sulvanite-type Cu3TaSe4 in P-43m
functional: r2SCAN+rVV10
crystal density: 6.45 g cm⁻³
signed distance to the hull of all other phases (positive above): -68 meV/atom
crystal binding energy relative to isolated atoms: 4.51 eV/atom

RhVO4 in Cmm2
functional: r2SCAN
crystal density: 5.90 g cm⁻³
signed distance to the hull of all other phases (positive above): 24 meV/atom
crystal binding energy relative to isolated atoms: 5.41 eV/atom

Hf1 Ta1 Te1 in P4/nmm, tetragonal
functional: PBE
crystal density: 11.16 g cm⁻³
signed distance to the hull of all other phases (positive above): 20 meV/atom
crystal binding energy relative to isolated atoms: 6.09 eV/atom
Fermi-level density of states: 0.62 per eV per atom

Hf1 N1 in P63/mmc, hexagonal
functional: r2SCAN
crystal density: 13.55 g cm⁻³
signed distance to the hull of all other phases (positive above): 113 meV/atom
crystal binding energy relative to isolated atoms: 7.34 eV/atom
Fermi-level density of states: 0.17 per eV per atom
lab value: Hf1 N1 (Fm-3m): density 13.8 g/cm³, cohesive energy 371 kcal/mol

Cu8 K2 S7 in P3m1, trigonal
functional: r2SCAN
crystal density: 4.43 g cm⁻³
signed distance to the hull of all other phases (positive above): 31 meV/atom
crystal binding energy relative to isolated atoms: 3.64 eV/atom
Fermi-level density of states: 0.57 per eV per atom

B2 C1 Co2 Y1 in I4/mmm, tetragonal
functional: PBE
crystal density: 6.20 g cm⁻³
signed distance to the hull of all other phases (positive above): 29 meV/atom
crystal binding energy relative to isolated atoms: 6.22 eV/atom
Fermi-level density of states: 0.70 per eV per atom

La1 N1 in Pmmn, orthorhombic
functional: r2SCAN+rVV10
crystal density: 6.86 g cm⁻³
crystal binding energy relative to isolated atoms: 6.10 eV/atom
lab value: La1 N1 (Fm-3m): density 6.73 g/cm³, cohesive energy 289 kcal/mol (six-coordinate structure)

NaMnCd3P3 in Pm
functional: r2SCAN+rVV10
crystal density: 4.94 g cm⁻³
signed distance to the hull of all other phases (positive above): 34 meV/atom
crystal binding energy relative to isolated atoms: 2.72 eV/atom